Compound, System, Theory, Remark, Result
OH-terminated amorphous SiO2 (4.1 OH nm⁻²), "bis(N,N'-diisopropylacetamidinato)manganese adsorbed, 1.45 nm² supercell, gas pressure 10 Pa", transition-state theory on HSE06-D3(BJ)//r2SCAN+rVV10, not checked against measurements; one patch of a glass that a learned potential made; the slab has a lower form, "log10 of the equilibrium fractional coverage by the intact molecule at 250 °C, ignoring reactions -0.1"
pristine Ru(0001), "inhibitor layer of (tert-butyl)(dimethylamino)dimethylsilane (bound by SiMe2(tBu)(NMe2) → SiC8H20N* + ½ H2), 1.57 nm² supercell", RPBE//r2SCAN+rVV10, r2SCAN+rVV10 missed its lab check on layers' densities and losses, reaction energy per additional molecule on increasing the coverage from 0 to 0.6 nm⁻² 0.83 eV
bare Cu(111), "reaction 2 C3H4F3S* → (C3H4F3S)2 at a full inhibitor layer of CF3C2H4SH (bound by CF3C2H4SH → C3H4SF3* + ½ H2; 6.1 per nm²), 1.48 nm² cell", RPBE//r2SCAN+rVV10, r2SCAN+rVV10 missed its lab check on layers' densities and losses, reaction energy after desorption of the gaseous product -2.40 eV
OH-terminated amorphous Al2O3 (7.2 OH nm⁻²), "reaction O-[C6H12BO2]* + MoO2Cl2 → O-MoOCl2(O[C6H12BO2])* at a full inhibitor layer of pinacolborane (bound by HBpin + H* → BC6H12O2* + H2; 2.7 per nm²), less one molecule per cell,, 1.11 nm² supercell", optB88-vdW//r2SCAN+rVV10, not checked against measurements; one patch of a glass that a learned potential made; the slab has a lower form, transition-state energy relative to the separated reactants 0.60 eV; reaction barrier from the adsorbed state 2.00 eV; energy of the adsorbed products relative to the separated reactants -0.32 eV
amorphous HfO2 with 6.7 OH per nm², "reaction O-H* + MoO2Cl2 → O-MoO2Cl* + HCl at a full inhibitor layer of bis(dimethylamino)dimethylsilane (bound by SiMe2(NMe2)2 + H* → SiC4H12N* + C2H7N; 1.7 per nm²), less one molecule per cell,, 1.19 nm² cell", r2SCAN+rVV10, "not checked against measurements; a lower path may exist; from a constrained structure, not a true saddle; includes a rearrangement of the surface; one patch of a glass that a learned potential made; the top may be a constrained point on the way into the layer", "transition-state energy relative to the separated reactants -0.74 eV; ΔETS, inhibited minus uninhibited surface, each at its best site 0.37 eV"
bare TiN(100), "reaction Co(iPr-amd)2 → C16H33CoN4* + H* (by C-H scission, with the H going to the surface's N; Co(iPr-amd)2 = bis(N,N'-diisopropylacetamidinato)cobalt), 1.78 nm² cell", r2SCAN+rVV10, this method missed its lab check on barriers; the adsorbed molecule has a nearly broken bond, reaction barrier from the adsorbed state 1.36 eV
pristine W(110), "reaction Mo(PhEt)2 → C16H19Mo* + H* (by C-H scission; Mo(PhEt)2 = bis(ethylbenzene)molybdenum) at a full inhibitor layer of aniline (bound by aniline → C6H6N* + ½ H2; 2.7 per nm²), 1.48 nm² supercell, gas pressure 10 Pa", transition-state theory on optB88-vdW//r2SCAN+rVV10, not checked against measurements; a structure isn't fully relaxed; assumes that the H is carried off; with estimated vibrations, "log10 of the net turnover frequency in s⁻¹ at 150 °C, neglecting competing reactions -2.4; log10 of the net turnover frequency in s⁻¹ at 250 °C, neglecting competing reactions -2.5; log10 of the net turnover frequency in s⁻¹ at 350 °C, neglecting competing reactions -2.6"